We ran PBEsol on Nb3Cr3Ge2 in R32 and found that its electronic density of states near the Fermi level (within about 0.2 eV) is 0.520 states/eV per atom.
We ran LDA on Zr4FeCu3 in P4/mmm and found that its electronic density of states near the Fermi level (within about 0.2 eV) is 1.192 states/eV per atom, its spin polarization around the Fermi energy is 7.09 % and its maximum atom-resolved spin moment is 0.738 μB.
We ran PBEsol on TaPt3 in Pm-3m and found that its electronic density of states near the Fermi level (within about 0.2 eV) is 1.260 states/eV per atom, its ⟨vF⟩ is 2.566 10⁵ m/s, its arithmetic mean of the Voigt and Reuss shear moduli is 81.51 GPa, its VRH-averaged elastic modulus E is 223.7 GPa, its elastic stiffness coefficient c11 is 403.9 GPa and its elastic stiffness coefficient c12 is 235.8 GPa.
When AgSn2InTe4 in P2/m is calculated with rMS-RPBEl, the electronic density of states near the Fermi level (within about 0.2 eV) is 0.400 states/eV per atom.
We ran LDA (VWN) on PdNi2Zn in P4/mmm (in the PdNi2Al lattice) and found that its electronic density of states near the Fermi level (within about 0.2 eV) is 1.122 states/eV per atom, its ⟨vF⟩ is 2.672 10⁵ m/s, its spin polarization around the Fermi energy is -29.73 % and its maximum atom-resolved spin moment is 0.435 μB.
When Fe5CoNi in R3m is calculated with TM, the electronic density of states near the Fermi level (within about 0.2 eV) is 1.244 states/eV per atom, the spin polarization around the Fermi energy is -0.97 % and the maximum atom-resolved spin moment is 1.621 μB.
We ran r2SCAN+SOC on CaPt2Au4 in I4/mmm (+2.4% uniaxial strain along [110], other dimensions held) and found that its electronic density of states near the Fermi level (within about 0.2 eV) is 0.424 states/eV per atom.
We ran LDA on SnMoSe4 in Cm and found that its electronic density of states near the Fermi level (within about 0.2 eV) is 0.392 states/eV per atom.